At the WC level, a (101) slab of V4SiSb2 in I4/mcm, #140 (4.2 Å film) shows a WF of 4.47 eV.
According to r2SCAN+SOC, the (100) surface of Pd13Si2 in P-1 (9.7 Å film) has a WF of 4.63 eV.
According to DFT (PBEsol), a (010) slab of ScHf2Zr3N6 in C2/m, #12 (14.4 Å film) has a WF of 2.98 eV.
According to TM, the (101) surface of BaIr2Sn2 in I4/mmm (4.2 Å film) has a WF of 4.16 eV.
According to TM, a (100) slab of Ga5P2As2Sb in C2, #5 (4.5 Å film) (remark: doubtful) has a WF of 4.50 eV.
At the DFT (LDA) level, a (11-20) slab of Ti2InN in R-3m, #166 (9.2 Å film) shows a WF of 3.49 eV.
At the rMS-RPBEl level, a (10-10) thin film of ZrAuIn (about 12 Å thick (on the ordered crystal's own axes)) shows a WF of 3.84 eV.
At the DFT (LDA) level, a (110) slab of MgTiZn2 in Fm-3m, #225 (11.1 Å film) shows a WF of 4.53 eV.
At the DFT (PBEsol) level, a (10-10) slab of La6AlSb2 in P-62m, #189 (22.0 Å film) shows a WF of 2.84 eV.
According to PBEsol+SOC, the (110) surface of V3S4 in C2/m (6.1 Å film) (remark: not the ground state) has a WF of 4.92 eV.
According to rVV10, a two-dimensional (2D) nanosheet of Mo2S2SeTe in Pm, #6 (4 layers) (remark: doubtful) has a WF of 3.98 eV.
According to rev-vdW-DF2, the (110) surface of MgPd5Al4 in P4/mmm (8.6 Å film) has a WF of 4.61 eV.